DFT results

amorphous 1:2:1 indium-gallium-zinc oxide, O atom (neighbours Ga at 1.87 Å (which has 4 O), Ga at 2.07 Å (5 O), Zn at 2.20 Å (5 O), In at 2.21 Å (5 O); 3.01 Å from the defect) at interstitial H (charge -1; as H on metal; nearest metals Zn at 1.6 Å, In at 2.2 Å, Ga at 2.2 Å, Ga at 3.3 Å and Zn at 3.6 Å) by HSE06 ΔSCF on r2SCAN geometries (remark: not checked against measurements; a learned potential made the glass; usually not the lowest form at this charge; includes a lasting rearrangement of the glass; without the cell's charged background, about 0.2 eV higher per unit of positive charge) => oxygen 1s core-level binding energy minus its mean value in the film without defects 0.05 eV
As dangling bond (backed by one As, one Ga and one In) with added H near the interface of Al2O3 on As-terminated In0.5Ga0.5As(001), in In<sub>0.5</sub>Ga<sub>0.5</sub>As, 1.3 Å from the lower As-terminated In<sub>0.5</sub>Ga<sub>0.5</sub>As(001)/Al<sub>2</sub>O<sub>3</sub> interface (no. 2) by r2SCAN meta-GGA (remark: one site in one model; this method missed its lab check) => length of the As-H bond, charge 0 1.505 Å, ω<sub>e</sub> of the As-H stretch, charge state 0 2233 cm-1, anharmonic As–H stretching frequency, charge state 0 2161 cm-1, harmonic As–D stretching frequency, charge state 0 1590 cm-1, anharmonic As-deuterium stretching vibrational frequency in the 0 charge state 1553 cm-1
Al5Mo (R-3c) by RPBE + defect scattering theory (remark: not checked against measurements; this defect holds the excess only below a site fraction of about 9e-05 at 400 °C; may not be converged with the cell's size) => residual resistivity per at.% of excess Mo, dilute limit, with Al vacancies on the 18e Al site 69.0 μΩ·cm
Si(100)-(2×1)-H phase with all dimers doubly occupied as H–Si–Si–H, gain peak (mostly the umbrella of CH3 bonded to C) in the infrared difference spectrum (after less before, reacting groups only, field normal to the surface, 20 cm-1 line width) of the step Si-H* + Si(nPr)Cl3 → Si-Si(nPr)Cl2* + HCl, cell area 1.2 nm² by r2SCAN+rVV10 (remark: not checked against measurements; this method's intensities are noisy on Si and Ge, and weak ones by twofold or more; the product may have lower forms) => integrated absorption intensity A gained per cell, as for one IR line of equal height 3.9 km/mol
bixbyite In<sub>2</sub>O<sub>3</sub>, Fe<sub>i</sub> migration, path: the lowest for long-range travel, charge +3 by DFT (PBEsol) (remark: the supercell may bias an open shell's anisotropy; not checked against measurements) => ΔP<sub>min</sub>, lowest principal value of the transition-state elastic dipole tensor less the orientational average of the ground-state one (P > 0 for expansion) -1.4 eV, intermediate principal value of the saddle-point elastic dipole tensor relative to the orientation-averaged ground state (positive = expansive) 8.5 eV, ΔP<sub>max</sub>, largest principal elastic dipole of the transition state after subtracting the orientation-averaged ground-state dipole (positive for dilatation of the crystal) 10.5 eV
intermediate in the aqueous cleavage of the Ga-P bond of Ga(OH)2(H2O)-PH2 (a cluster model of GaP) by water, 2 further explicit waters, in pure water, hydrolysis; at this point: with the bond whole and no new group other than water on the metal by B3LYP-D4/C-PCM => distance between the central Ga and the leaving P 2.439 Å
amorphous HfO2 between TiN(001) electrodes with 5.2 more O per nm², O atom (bonded to 3 Hf at 2.13 to 2.18 Å and 1 La at 3.04 Å; bonded to the added La; 4.8 Å into the amorphous HfO2 from the electrode's outer plane) at La on Hf's site (2.9 Å into the amorphous HfO2 from the electrode's outer plane) in a stack by LAK ΔSCF on r2SCAN geometries (remark: atoms' shifts narrowly missed their lab check; one small model of the interface; the stack has a lower, rebuilt form; includes a wider rearrangement of the stack; atoms move off their sites) => ΔE<sub>B</sub>(O 1s) relative to the same atom in the defect-free system 0.65 eV
gaseous InClBr2, name: dibromochloroindium by binary-encounter-Bethe (BEB) theory on Hartree-Fock orbitals with an ωB97M-V threshold (remark: not checked against measurements) => peak total electron-impact ionisation cross-section 13.9 Å², position of the maximum in the electron ionisation cross-section 68 eV
5-layer stack of WS2 in AbA CaC AbA BaB AbA stacking, anion positions in capital letters, lowest atomic plane first by rev-vdW-DF2 (remark: not checked against measurements) => valence band edge referenced to the upper vacuum level -5.379 eV, conduction band minimum relative to the top vacuum level -4.308 eV
monoclinic HfO<sub>2</sub>(001) sandwiched between TaN(001) electrodes, O atom (bonded to 3 Hf at 2.00 to 2.12 Å; 3.4 Å into the monoclinic HfO2(001) from the electrode's outer plane) in a stack by r2SCAN ΔSCF (remark: atoms' shifts narrowly missed their lab check; one small model of the interface; the stack has a lower, rebuilt form; the oxide's binding energies are probably too high) => binding energy of the oxygen 1s core level from the Fermi energy, calibrated using one experimental line 531.29 eV
aqueous half-reaction [SnCl(H2O)5]³⁺ + 2 e⁻ ⇌ [SnCl(H2O)3]⁺ + 2 H2O by ωB97M-V/C-PCM//B3LYP-D4 with no outer waters and a literature proton hydration energy (remark: the same calculation in ωB97M-V/SMD missed its lab check) => standard reduction potential on the SHE scale 1.69 V
Mo(HBr)(NH2)Br3 adsorbed on Mo/N-terminated β-Mo2N(001) by optB88-vdW//rev-vdW-DF2 (remark: the same calculation in rev-vdW-DF2 missed its lab check; some starts fell apart, so it may be short-lived) => formation energy w.r.t. Mo(s) + HBr(g) + NH<sub>3</sub>(g) + H<sub>2</sub>(g) -6.92 eV